{"formula": "reaction Ti(Cp)* + H* → Ti* + CpH* on N/Ti-terminated TiN(100)", "xc": "rev-vdW-DF2", "remark": "this method puts whole depositions too far uphill", "energy of reaction with all species adsorbed separately [eV]": 1.95}
{"formula": "As substituting for Si at the Σ3 (111)[1-10] symmetric tilt grain boundary in fluorite NiSi2", "case": "one solute atom per 0.88 nm²", "xc": "r2SCAN", "remark": "not checked against measurements", "segregation energy at the most stable site, relative to a substitutional site in bulk NiSi2 (negative = favorable segregation) [eV]": -1.09}
{"formula": "fluorinated (0001) surface of α-Al2O3 with a bridging F density of 15.3 nm⁻²", "case": "Si atom (in SiH2; bonded to 2 H, and to F and Al of the surface) of reacted SiH2 (turned into FH2Si (with F from the slab, on Al)), coverage 0.73 per nm²", "xc": "PBEsol ΔSCF on r2SCAN+rVV10 geometries", "remark": "not checked against measurements; other products may be lower", "Si 2p3/2 CLS relative to Si coordinated to 2 H in an isolated SiH2 molecule [eV]": -1.89}
{"formula": "gaseous BCl2(O2CH)", "case": "name: dichloro(formato)borane", "xc": "CCSD(T)//ωB97X-D3(BJ)", "remark": "not checked against measurements", "IE_v [eV]": 11.70, "IP_ad [eV]": 10.74, "adiabatic electron affinity [eV]": 0.79, "vertical electron detachment energy of the anion [eV]": 2.59}
{"formula": "cation-anion co-doped m-Hf0.5Zr0.5O2 (P21/c), Nb on 6.25% of cation sites, N on 3.12% of anion sites", "case": "stress-free, one quasi-random Hf15Zr15Nb2O62N2 cell", "xc": "PBEsol", "remark": "not checked against measurements", "⟨ε∞⟩": 5.36}
{"formula": "formation of NH2* and adsorbed atomic carbon from CNH2* on Ru/Si-terminated RuSi(110) (structure type CsCl)", "xc": "r2SCAN+rVV10//rev-vdW-DF2", "remark": "the same calculation in rev-vdW-DF2 missed its lab check; the surface itself rearranges", "activation energy from the adsorbed reactant [eV]": 1.49}
{"formula": "dissociation of adsorbed CH3CHCH2 into adsorbed CH2CHCH2 and H on Ir(211)", "xc": "harmonic transition-state theory on rev-vdW-DF2", "remark": "this method missed its lab check on barriers", "log10 of the forward rate constant in s⁻¹ at 200 °C": 11.8, "log10 of the forward rate constant in s⁻¹ at 300 °C": 12.0, "log10 of the forward rate constant in s⁻¹ at 400 °C": 12.1, "log10 of the reverse rate constant in s⁻¹ at 300 °C, per site at unit coverages": 4.4, "log10 of the reaction probability per incident gas molecule at 300 °C": 0.0}
{"formula": "amorphous InGaZnO4 surface with an OH density of 6.9 nm⁻²", "case": "reaction O-H* + MoO2Cl2 → O-MoO2Cl* + HCl (first ligand exchange), 1.16 nm² cell", "xc": "transition-state theory on ωB97M-V//r2SCAN+rVV10", "remark": "r2SCAN+rVV10 missed its lab check on barriers; one patch of a glass that a learned potential made; the products lie above the transition state", "log₁₀ of the first-order rate constant for reaction from the adsorbed state, in s⁻¹, at 100 °C": 1.5, "log₁₀ of the first-order rate constant for reaction from the adsorbed state, in s⁻¹, at 200 °C": 3.8, "log₁₀ of the first-order rate constant for reaction from the adsorbed state, in s⁻¹, at 300 °C": 5.4, "log₁₀ of the first-order rate constant for reaction from the adsorbed state, in s⁻¹, at 400 °C": 6.5}
{"formula": "Si(100)-(2×1) with two F atoms per dimer, one at each end", "case": "surface Si atom (bonded to F and 3 Si, and to N of the adsorbate; 1.2 Å below the adsorbate-free surface's top heavy atom) beside intact adsorbed pyridine, coverage 0.85 per nm²", "xc": "PBEsol ΔSCF on r2SCAN+rVV10 geometries", "remark": "at best metastable, as a reacted form is lower", "Si 2p3/2 binding energy (referenced to the vacuum level of the adsorbate-free surface, calibrated to one measured line) [eV]": 106.94, "Si 2p3/2 BE shift from the substrate signal [eV]": 1.31}
{"formula": "perovskite-type PbTiO3", "case": "(001) film at +1% biaxial strain, space group Amm2, pseudocubic axes a ≤ b, single domain at 0 K and fixed strain", "xc": "r2SCAN+rVV10 with PBEsol's Born charges and ε∞", "remark": "this method missed its lab check; the cell is polar, so this may be a frozen ferroelectric's response", "mean zero-frequency dielectric permittivity ε(0)": 225, "static relative permittivity along the film normal": 181, "static dielectric constant along a": 247, "εb(0)": 247, "static εr along c": 181}
{"formula": "clean Cu(111)", "case": "Zr atom (bonded to 4 Br, and to 3 Cu of the surface) of intact adsorbed ZrBr4, coverage 1.14 per nm²", "xc": "PBEsol ΔSCF on r2SCAN+rVV10 geometries", "remark": "its lab check passed, but had no case like this; its calibration, in a metal, may not carry over; less sure for a transition metal in a compound", "Zr 3d5/2 core-electron binding energy (CEBE) from EF on a scale anchored to one measured line [eV]": 180.27}
{"formula": "bimolecular surface reaction of N(CH3)2 and N2H4 adsorbates to HN(CH3)2 and NH2NH adsorbates on the (321) face of molybdenum", "xc": "rev-vdW-DF2", "remark": "a much lower path may exist", "nitrogen-hydrogen distance in the activated complex (bond being broken) [Å]": 1.20, "forming N-H bond distance at the TS [Å]": 1.46, "modulus of the imaginary harmonic frequency of the transition structure on a rigid slab [1/cm]": 702, "total net Bader charge of the adsorbed species in the TS geometry [e]": -0.57, "change in forward activation energy on including zero-point energy [eV]": -0.14}
{"formula": "dissociation of adsorbed CCO into adsorbed C2 and O on Rh(211)", "xc": "harmonic transition-state theory on optB88-vdW//rev-vdW-DF2", "remark": "the same calculation in rev-vdW-DF2 missed its lab check on barriers", "log10 of the forward rate constant in s⁻¹ at 200 °C": -6.8, "log10 of the forward rate constant in s⁻¹ at 300 °C": -3.5, "log10 of the forward rate constant in s⁻¹ at 400 °C": -1.2, "log10 of the reverse rate constant in s⁻¹ at 300 °C, per site at unit coverages": -2.6}
{"formula": "one Cl atom filling a single Si vacancy in the top atomic layer of the Si-terminated (021) facet of ZrSi2", "case": "axes c < a < b, Cl relaxes off the site", "xc": "RPBE on rescaled rev-vdW-DF2 geometries", "remark": "the same calculation in rev-vdW-DF2 missed its lab check on pure metals", "substitution energy of Cl for Si (Cl referenced to gas-phase HCl minus ½ H2, Si to solid Si) [eV]": -1.41, "solute segregation energy (zero at the corresponding site 5.6 Å deep, negative where this site is more stable) [eV]": -3.98}
{"formula": "clean W(110)", "case": "reaction Ru(tmm)(CO)3 → C7H5O3Ru* + H* (by C-H scission; Ru(tmm)(CO)3 = tricarbonyl(trimethylenemethane)ruthenium) at a full inhibitor layer of butanal (bound by butanal → C4H7O* + ½ H2; 4.0 per nm²), less one molecule per cell,, 1.48 nm² cell", "xc": "rev-vdW-DF2//r2SCAN+rVV10", "remark": "not checked against measurements; the inhibitors move aside, over an unknown barrier; the top may be a constrained point on the way into the layer", "ΔE‡ relative to the separated reactants [eV]": 0.61, "ΔETS, inhibited minus uninhibited surface, each at its best site [eV]": 5.61}
{"formula": "freestanding MgO thin film with (110) surfaces and 10 cation layers derived from the Fm-3m rocksalt structure", "case": "2×2 cell, with 5 H2O taken up on each face per 50 Å² cell", "xc": "r2SCAN on r2SCAN+rVV10 geometries", "remark": "not checked against measurements", "energy relative to the bulk rock salt (Fm-3m) phase and free H2O at 0 K [meV per cation]": -102.7}